Computed values

compound	case	theory	remark	result
amorphous InGaZnO4 (cooled at 3 K/ps)	O atom (bonded to 1 In and 2 Ga; 3.08 Å from the defect) at an O vacancy (charge 0; the missing O was bonded to 1 Ga and 2 Zn; nearest metals Ga at 1.4 Å, Zn at 1.8 Å, Zn at 1.9 Å, Ga at 2.9 Å and Ga at 3.0 Å)	r2SCAN meta-GGA	such values missed their lab check; a learned potential made the glass	NQCC C_Q for ¹⁷O 5.74 MHz; electric-field-gradient (EFG) asymmetry η 0.29
amorphous indium gallium zinc oxide with an atomic ratio of In:Ga:Zn = 2:1:1	O atom (bonded to 2 In and 1 Zn at 1.91 to 2.09 Å), quenched sample no. 7, free of defects	r²SCAN with semicore states	such values missed their lab check; a learned potential made the glass	NQCC C_Q for ¹⁷O 4.39 MHz